Computed values

transition-state theory on r2SCAN+rVV10 gives one NH3 molecule in hydrogenated amorphous Si network (H12Si108) in which 10% of the atoms are H (at one cell's bottleneck, in a ring of 16 Si atoms, centred 0.81 Å from the nearest atom of the undisturbed glass, closest contact H to H 1.64 Å) (remark: not checked against measurements; a learned potential made the glass; for the intact gas, which may also react with the glass; uncertain by an order of magnitude or more; a real film may be far more permeable) a log₁₀ gas permeability in mol·m/(m²·s·Pa), that cell, dilute limit, 200 °C of -28.2 and a log₁₀ gas permeability in mol·m/(m²·s·Pa), that cell, dilute limit, 400 °C of -24.5.

transition-state theory on r2SCAN+rVV10 gives one H2O molecule in glassy GeSe (at one cell's bottleneck, in a ring of 8 Ge and 6 Se atoms, centred 2.29 Å from the nearest atom of the undisturbed glass, closest contact O to Ge 2.09 Å) (remark: not checked against measurements; a learned potential made the glass; a lower path may be missing; uncertain by an order of magnitude or more; a real film may be far more permeable) a log₁₀ gas permeability in mol·m/(m²·s·Pa), that cell, dilute limit, 200 °C of -22.1 and a log₁₀ gas permeability in mol·m/(m²·s·Pa), that cell, dilute limit, 400 °C of -20.2.

transition-state theory on r2SCAN+rVV10 predicts that one N2 molecule in glassy WO3 (remark: not checked against measurements; a learned potential made the glass; its cells are open ones, with large voids; uncertain by an order of magnitude or more; a real film may be far more permeable; in some cells the gas only turns or shifts at the saddle, or a lower path may be missing, or the top is approximate, as no saddle converged, or what the saddle joins is unconfirmed, or the barrier is only a lower bound for its path) has a log10 permeability in mol/(m s Pa) at 25 °C (dilute-gas limit, median of 3 cells) of -10.9, a log10 permeability in mol/(m s Pa) at 200 °C (dilute-gas limit, median of 3 cells) of -11.6 and a log10 permeability in mol/(m s Pa) at 400 °C (dilute-gas limit, median of 3 cells) of -11.8.

transition-state theory on r2SCAN+rVV10 gives one HF molecule in B-doped silica glass with B/Si = 4/15 (simulated as Si30B8O72) (at one cell's bottleneck, in a ring of 6 Si, 2 B and 8 O atoms, centred 2.03 Å from the nearest atom of the undisturbed glass, closest contact H to O 1.54 Å) (remark: not checked against measurements; the glass is a bond-switching model; may hold only below about 10^3 Pa; uncertain by an order of magnitude or more; a real film may be far more permeable) a log₁₀ gas permeability in mol·m/(m²·s·Pa), that cell, dilute limit, 25 °C of -17.7.

transition-state theory on r2SCAN+rVV10 gives one Ar atom in glassy CaMgSi2O6 (at one cell's bottleneck, in a ring of 1 Ca, 2 Mg, 3 Si and 6 O atoms, centred 1.97 Å from the nearest atom of the undisturbed glass, closest contact Ar to O 2.52 Å) (remark: not checked against measurements; a learned potential made the glass; bonds of the glass change; uncertain by an order of magnitude or more; a real film may be far more permeable) a log₁₀ gas permeability in mol·m/(m²·s·Pa), that cell, dilute limit, 25 °C of -55.5, a log₁₀ gas permeability in mol·m/(m²·s·Pa), that cell, dilute limit, 200 °C of -40.3, a log₁₀ gas permeability in mol·m/(m²·s·Pa), that cell, dilute limit, 400 °C of -32.5 and a log₁₀ gas permeability in mol·m/(m²·s·Pa), that cell, dilute limit, 900 °C of -24.7.

transition-state theory on r2SCAN+rVV10 gives one HCl molecule in glassy TiSi2O6 (at one cell's bottleneck, in a ring of 3 Ti, 4 Si and 7 O atoms, centred 2.14 Å from the nearest atom of the undisturbed glass, closest contact H to O 1.67 Å) (remark: not checked against measurements; a learned potential made the glass; may hold only below about 10^5 Pa; for the intact gas, which may also react with the glass; uncertain by an order of magnitude or more; a real film may be far more permeable) a log₁₀ gas permeability in mol·m/(m²·s·Pa), that cell, dilute limit, 25 °C of -34.0.